DFT results

[GGA-PBE] Co2PtPd in Cmmm, spins alternating (100) planes: a = 5.386 angstrom, length of lattice vector b = 7.335 angstrom, c = 2.706 angstrom, density ρ = 13.03 g/cm3, average nearest-neighbour interatomic distance = 2.647 angstrom
[GGA-PBEsol] Ba₂TiPbO₆ in #38: a = 8.127 angstrom, length of lattice vector b = 5.920 angstrom, c = 5.985 angstrom, density ρ = 7.217 g/cm3, average nearest-neighbour interatomic distance = 2.121 angstrom
[GGA-PBE] TaNbMn2Ru4 in R-3m, -3% biaxial strain in the (0001) plane: a = 4.249 angstrom, c = 22.02 angstrom, density ρ = 11.40 g/cm3, average nearest-neighbour interatomic distance = 2.617 angstrom, distance from ruthenium to the closest atom in its first coordination shell = 2.614 angstrom, first-shell Ru bond distance (max.) = 2.762 angstrom
[PBE+D3(BJ)] rhombohedral molybdenum(IV) sulfide, pressure: 6 GPa: a = 3.109 angstrom, c = 16.98 angstrom, density ρ = 5.610 g/cm3, average nearest-neighbour interatomic distance = 2.380 angstrom, distance from molybdenum to the closest atom in its first coordination shell = 2.379 angstrom, first-shell Mo bond distance (max.) = 2.382 angstrom; vs expt.: MoS2 (3R, R3m) at ambient pressure: a = 3.16, c = 18.33 Å, density = 5.0098 g/cm³ (single crystal)
[GGA-PBEsol] MgZn₂O₃ in #186, ε_[11̄00] = +2.4%, uniaxial: a = 3.307 angstrom, c = 15.38 angstrom, density ρ = 4.711 g/cm3, average nearest-neighbour interatomic distance = 1.978 angstrom, distance from zinc to the closest atom in its first coordination shell = 1.981 angstrom, first-shell Zn bond distance (max.) = 1.991 angstrom
[GGA-PBEsol] ordered Mg₀.₅Zn₀.₅O in #8: a = 11.71 angstrom, length of lattice vector b = 3.270 angstrom, c = 5.612 angstrom, density ρ = 4.262 g/cm3, average nearest-neighbour interatomic distance = 1.968 angstrom, ∠(a, c) of the conventional cell = 118.1 deg
[GGA-PBEsol] rubidium fluosilicate (Rb₂SiF₆) in #225, ε_[111] = -1%, uniaxial: a = 8.395 angstrom, density ρ = 3.514 g/cm3, average nearest-neighbour interatomic distance = 1.987 angstrom, distance from rubidium to the closest atom in its first coordination shell = 2.981 angstrom, first-shell Rb bond distance (max.) = 3.006 angstrom, mean strain normal to the load axis = 0.293 %; vs expt.: unstrained Rb2SiF6 (Fm-3m): density = 3.332 g/cm³ (293 K); unstrained Rb2SiF6 (J1_1 (K2PtCl6 type), Fm-3m): a = 8.47 Å (diffraction)
[GGA-PBEsol] HfZrO4 in Pc, -1.5% biaxial strain in the (001) plane: a = 4.952 angstrom, length of lattice vector b = 5.152 angstrom, c = 5.100 angstrom, density ρ = 8.519 g/cm3, average nearest-neighbour interatomic distance = 2.049 angstrom, distance from hafnium to the closest atom in its first coordination shell = 2.012 angstrom
[GGA-PBEsol] ZnGeCSe in #24, pressure: 20 GPa: a = 4.623 angstrom, length of lattice vector b = 4.923 angstrom, c = 10.09 angstrom, density ρ = 6.621 g/cm3, average nearest-neighbour interatomic distance = 2.006 angstrom, distance from germanium to the closest atom in its first coordination shell = 1.875 angstrom
[GGA-PBE] ordered NiGe₀.₂₅Si₀.₇₅ in #6, under biaxial strain of +1.5% in the (001) plane: a = 5.335 angstrom, length of lattice vector b = 3.415 angstrom, c = 5.623 angstrom, density ρ = 6.347 g/cm3, average nearest-neighbour interatomic distance = 2.315 angstrom, distance from nickel to the closest atom in its first coordination shell = 2.291 angstrom
[PBE+U] Sr3V4O9 in C2: a = 9.620 angstrom, length of lattice vector b = 5.571 angstrom, c = 8.391 angstrom, ∠(a, c) of the conventional cell = 112.9 deg
[GGA-PBEsol] Zr₆NiTe₂ in #189, under biaxial strain of +1.2% in the (0001) plane: a = 7.737 angstrom, c = 3.626 angstrom, density ρ = 7.609 g/cm3, average nearest-neighbour interatomic distance = 2.801 angstrom, distance from zirconium to the closest atom in its first coordination shell = 2.594 angstrom, first-shell Zr bond distance (max.) = 3.284 angstrom
[GGA-PBE] Tb₂Fe₁₁Ni₆ in #166: a = 8.390 angstrom, c = 12.32 angstrom
[r²SCAN] TiTa₃Nb₂C₃ in #8: a = 11.11 angstrom, length of lattice vector b = 3.123 angstrom, c = 7.399 angstrom, density ρ = 10.88 g/cm3, average nearest-neighbour interatomic distance = 2.168 angstrom, ∠(a, c) of the conventional cell = 104.9 deg
[PBE+U] Ca₅V₂BiO₁₀ in #1: a = 5.330 angstrom, length of lattice vector b = 5.469 angstrom, c = 9.307 angstrom
[LDA] Pb₃ZrTi₂O₉ in #123: a = 3.985 angstrom, c = 11.84 angstrom, density ρ = 8.414 g/cm3, average nearest-neighbour interatomic distance = 2.111 angstrom